Calculated properties

## carbon-doped oxide (SiCOH) with one CH3 for every three Si (amorphous Si30C10O55H30 model), one HF molecule, at one cell's bottleneck, centred 1.83 Å from the nearest atom of the undisturbed glass, closest contact F to H 2.10 Å
transition-state theory on r²SCAN+rVV10 results
remark: not checked against measurements; the glass is a bond-switching model; may hold only below about 10^3 Pa; the gas only turns or shifts at the saddle; a lower path may be missing; uncertain by an order of magnitude or more; a real film may be far more permeable
log10 permeability coefficient (mol m⁻¹ s⁻¹ Pa⁻¹) for that cell at 25 °C, dilute gas: -12.3

## monoclinic indium gallium zinc oxide InGaZnO4 (space group P2/m), complex formed by an O interstitial and substitutional Sn on the Ga site (O_i–Sn_Ga), Ga and Zn ordered in rows, charge 0, spin 1/2, about C1 symmetry, nucleus: Sn with 6 O at 2.00 to 2.21 Å, part of the defect, 3.9 Å from the atom with the most spin
hybrid DFT (HSE06) results
remark: this charge is never the stable one; the isotropic part lacks core polarization
Fermi contact term of the ¹¹⁹Sn hyperfine interaction: 126 MHz
anisotropic ¹¹⁹Sn hyperfine coupling constant b (A∥ = a + 2b): -4.48 MHz

## fragmentation of an isolated FeO(OH)2 molecule into FeO(OH)⁻ and OH upon electron attachment
r²SCAN-D4//ωB97X-D3(BJ) results
remark: not checked against measurements; the double hybrid and the other functionals disagree
0 K thermochemical threshold energy: 1.48 eV

## parallel bilayer of SnS2 on H-MoTe2 in AbA BcA stacking, sites lettered from the bottom, anions in capitals, strained to a common lattice
r²SCAN+rVV10 results
remark: not checked against measurements
Ev(K) vs. top-surface vacuum level: -5.336 eV
layer 1 contribution to the VBM (layers counted from the bottom): 100 %
layer 2 contribution to the VBM (layers counted from the bottom): 0.00 %
M-point conduction-band minimum (CBM) measured from the upper-surface vacuum level: -5.020 eV
fraction of the CBM state localized on layer 1 from the bottom: 8 %
fraction of the CBM state localized on layer 2 from the bottom: 92 %

## amorphous In2O3, 108 O atoms, defect-free, quenched sample 1
DFT (r2SCAN) results
remark: not checked against measurements; a learned potential made the glass
average initial-state O 1s binding energy shift of the 36 atoms coordinated by 3 In, relative to the average over all O atoms: -0.23 eV
average initial-state O 1s binding energy shift of the 72 atoms coordinated by 4 In, relative to the average over all O atoms: 0.11 eV

## the gas-phase ion-pair formation e⁻ + BCl(PH3) → B(PH3)⁺ + Cl⁻ + e⁻
PBE0-D3(BJ)//ωB97X-D3(BJ) results
remark: not checked against measurements; a ground state's spin is unsure; the neutral has a lower form
0 K thermochemical threshold energy: 8.14 eV

## O interstitial near the amorphous HfO2/amorphous InGaZn4O7 interface, 2.8 Å into the amorphous InGaZn4O7 from interface 1, bonded to 1 In + 1 O + 1 Zn at charge +1, bonded to 1 Ga + 3 Zn at charge -2
hybrid DFT (HSE06) results
remark: one site in one model; the glass itself may hold the carrier; this method missed its lab check
Et − Ev (+1/0), a-InGaZn4O7: 0.83 eV
Ec − E(+1/0), amorphous InGaZn4O7: 1.65 eV
Et − Ev (+1/0), a-HfO2: 0.52 eV
Ec − E(+1/0), amorphous HfO2: 5.03 eV

## triclinic hafnium zirconium oxide HfZrO4 (space group P-1), substitutional C on the Hf site (C_Hf), an ordered alloy
DD-RSH-CAM results
trap level Et − Ev (0/2−): 5.50 eV
trap depth Ec − Et (0/2−): 1.02 eV

## phosphorus-doped oxide (PSG) with 1 P per 8 Si (Si32P4O74 cell), reaction Si-O + HF → Si-F + H-O of one molecule with one Si-O bond, at one 1.6 Å bond picked for a low transition state, with the attacked Si bonded to 4 O, and the leaving O to 2 Si at an angle of 147° to the bond
PBE0-D3(BJ) on r²SCAN+rVV10 geometries results
remark: the same calculation in r2SCAN+rVV10 missed its lab check on reaction energies; the glass is a bond-switching model; the molecule splits at another bond first
reaction energy relative to the gas-phase molecule and the pristine glass (negative = exothermic): 0.08 eV

## beta-Si3N4, Ir in an interstitial position (Ir_i), net spin 1 μB at charge +2 and 2 μB at charge +1
hybrid DFT (HSE06) results
configuration-coordinate difference ΔQ between the q = +2 and q = +1 equilibrium geometries: 1.88 amu^½ Å
maximum ionic displacement between the +2 and +1 charge states: 0.21 angstrom

## wurtzite BeO, H in an interstitial position (H_i), charge -1, C3v symmetry
HSE06 at r²SCAN's lattice results
mean H–Be distance (defect H to 3 Be neighbours): 1.431 angstrom

## amorphous ternary oxide containing gallium and zinc in a mole ratio of 1 to 5, Zn atom (bonded to 4 O; 3.47 Å from the defect) at an O vacancy (charge +2; the missing O was bonded to 1 Ga and 3 Zn; nearest metals Zn at 2.1 Å, Zn at 2.2 Å, Zn at 2.3 Å, Ga at 2.4 Å and Zn at 3.5 Å)
DFT (r2SCAN) results
remark: not checked against measurements; a learned potential made the glass; includes a lasting rearrangement of the glass; without the cell's charged background, about 0.2 eV higher per unit of positive charge; with the core hole its sign may differ
initial-state chemical shift of the Zn 1s binding energy from its mean in the defect-free film: -0.05 eV
initial-state chemical shift of the Zn 1s XPS binding energy from the same atom's defect-free value: -0.06 eV

## gas-phase ligand exchange MoH2Cp2 + BCl3 → MoHCp2Cl + BHCl2
ωB97X-D3(BJ) results
first reactant's reacting Mo–H bond length: 1.67 angstrom
Mayer bond order (MBO) of the reactive Mo–H bond in the first reactant: 0.84
Hirshfeld atomic charge on molybdenum in reactant 1: 0.35 e
reacting B-Cl bond distance in reactant 2: 1.74 angstrom
Mayer bond order of the second reactant's reacting boron–chlorine bond: 1.33
Hirshfeld charge at the B center of the second reactant: 0.16 e

## 4H-SiC(0001), with one H on each top Si atom, aniline adsorbed, 0.98 nm² cell
transition-state theory on HSE06-D3(BJ)//r²SCAN+rVV10 results
remark: not checked against measurements; on the hexagonally stacked one of this polytype's two terraces
Arrhenius activation energy for molecular desorption (250 °C): 0.47 eV
log10 of the molecular desorption rate constant in s⁻¹ at 150 °C: 10.7
log10 of the molecular desorption rate constant in s⁻¹ at 250 °C: 11.8
log10 of the molecular desorption rate constant in s⁻¹ at 350 °C: 12.5
log10 of the molecular desorption rate constant in s⁻¹ at 450 °C: 13.0

## amorphous phase of In-Ga-Zn-O with 3:1:1 cation stoichiometry, O atom (bonded to 4 In; 2.89 Å from the defect) at an O vacancy holding two H (charge +2; as one H on metal and a hydroxyl; the missing O was bonded to 3 In and 1 Ga; nearest metals Ga at 1.7 Å, In at 2.3 Å, In at 2.6 Å, In at 2.9 Å and In at 3.3 Å)
HSE06 on r²SCAN geometries results
remark: such values missed their lab check; a learned potential made the glass
C_Q (e²qQ/h) of ¹⁷O: 2.11 MHz

## the intermediate in the aqueous cleavage of the Si-O bond of Si(OSiH3)2(SiH3)-OSiH3 (a cluster model of silicon's native oxide) by HF2⁻, 3 further explicit waters, etchant at 1 mol/L, associative path; at this point: adduct
ωB97M-V/SMD//B3LYP-D4 results
Wiberg bond index of the Si–O bond to the leaving group: 0.53
IAO atomic charge at the Si centre: 1.53 e
intrinsic atomic orbital (IAO) charge of the departing oxygen: -1.01 e
WBI of the newly formed Si–F bond: 0.41

## Al-substituted Si3Ge (P-4m2, 6.25% of Ge atoms replaced, dopant density 7.5×10²⁰ cm⁻³), ordered alloy, periodic array of neutral dopants, at the undoped r2SCAN lattice, no spin-orbit coupling
LAK on r²SCAN geometries results
remark: the same calculation in HSE06 missed its lab check
calculated Eg(doped) − Eg(undoped), taken between host-like band edges: -0.031 eV

## W (110), bare, reaction HfCl4 → HfCl3* + Cl* at a full inhibitor layer of 1-hexyne (bound by BuCCH → C6H9* + ½ H2; 5.4 per nm²), less one molecule per cell,, 1.48 nm² cell, gas at 10 Pa
transition-state theory on r²SCAN+rVV10 results
remark: not checked against measurements; from a constrained structure, not a true saddle; other bonds change too; the top may be a constrained point on the way into the layer; with estimated vibrations
log10 of the reverse rate constant in s⁻¹ at 250 °C: 1.3

## Cl-covered Si(001)-2×1, band of the antisymmetric Si-Cl stretch of Cl bonded to Si (2 modes per cell) at the reacting site after the step SiCl2(g) + Cl* → SiCl3* (at a surface Si atom), 2.4 nm² cell
DFT-PBEsol results
remark: the product may have lower forms
intensity-weighted band centre (harmonic): 579 cm^-1

## cubic Ge (space group Fd-3m), in hydrostatic tension
DFT (r2SCAN) results
remark: on a k-mesh that may miss the band edges
calculated bandgap under an average linear strain of 10%: 0.00 eV
calculated bandgap under an average linear strain of 12%: 0.00 eV
calculated bandgap under an average linear strain of 14%: 0.00 eV
calculated bandgap under an average linear strain of 16%: 0.00 eV
calculated bandgap under an average linear strain of 18%: 0.00 eV
calculated bandgap under an average linear strain of 20%: 0.00 eV

## an isolated pair of neutral H and Pd atoms, lowest electronic state found, relative to the separate atoms
scalar-relativistic Hartree-Fock results
remark: not checked against measurements
interaction energy at a separation of 0.05 Å: 8671.5 eV
interaction energy at a separation of 0.07 Å: 5418.2 eV
interaction energy at a separation of 0.1 Å: 3156.4 eV
interaction energy at a separation of 0.125 Å: 2181.1 eV
interaction energy at a separation of 0.15 Å: 1581.6 eV
interaction energy at a separation of 0.2 Å: 928.6 eV

## gaseous Zn4(dmae)4(Me)4 in the saturated vapor over solid Zn4(dmae)4(Me)4, molecular crystal, space group P42/n, 2 formula units per primitive cell
PBE0-D4//rev-vdW-DF2 results
remark: the same calculation in rev-vdW-DF2 missed its lab check on differences between like compounds; melting and decomposition are ignored; this method overstates metal-organics' vapor pressures, on average over tenfold
mole fraction x at the 1 Torr vapor-pressure temperature: 0.97

## Al(CH3CH(CH2)CH3)3F → Al(CH3CH(CH2)CH3)3 + F (all species adsorbed, Al3Ta(110), Al termination)
harmonic transition-state theory on optB88-vdW//rev-vdW-DF2 results
remark: the same calculation in rev-vdW-DF2 missed its lab check on barriers
log10 of the forward rate coefficient in s⁻¹ at 200 °C: 2.7
log10 of the forward rate coefficient in s⁻¹ at 300 °C: 4.6
log10 of the forward rate coefficient in s⁻¹ at 400 °C: 6.0
log10 kb (s⁻¹ per site, unit coverages) at 300 °C: 11.3

## HfSiO4 (space group I41/amd), interstitial P, in the lowest form on its migration path
DFT (r2SCAN) results
remark: not checked against measurements
algebraically smallest eigenvalue of Pij, the elastic dipole tensor, in the -1 charge state with EF at the valence-band edge (positive if the crystal expands): 10.3 eV
P2 (principal elastic dipole components ordered P1 ≤ P2 ≤ P3, positive = expansive), q = -1, EF = E_VBM: 22.1 eV
P_max(q = -1, EF = E_VBM), largest eigenvalue of the elastic dipole tensor (positive = expansion): 36.5 eV